formula  theory  valence offset (film less substrate) [eV]  conduction offset (film less substrate) [eV]
R-3m Sb2Te3 (0001) with a Fm-3m SrF2 (111) overlayer  r2SCAN+rVV10 with HSE06 band edges  -4.35  4.51
Cc Cu2GeS3 (010) with an Immm LiC (101) overlayer, lattice match 2  r2SCAN+rVV10 with HSE06 band edges  -2.93  0.480
P42/mnm MgF2 (101) with a P63mc InN (10-10) overlayer  r2SCAN+rVV10 with HSE06 band edges  4.40  -4.55
Fm-3m CsF (100) with a Fm-3m KCl (100) overlayer  r2SCAN+rVV10 with HSE06 band edges  1.59  0.843